1. P_Al substitutional defect at the Σ9 (221)[1-10] symmetric tilt GB in NiAl (CsCl type), solute replacing Al at 2.3 Å from the GB plane, coverage of 1 atom per 0.74 nm²: r²SCAN (remark: not checked against measurements) solute binding energy relative to a substitutional site in bulk NiAl, negative if bound -0.86 eV